DFT results

ordered Hf₀.₅Ti₀.₅O₂ (space group No. 12), (001) biaxial strain, ε = -0.8%
functional: rev-vdW-DF2
hole effective mass (harmonic mean over directions): 1.848 m₀

FePd₂Pt (space group No. 47), under uniaxial strain of -0.8% in the [010] direction
functional: EAM (force field)
cell volume per atom: 14 Å³/atom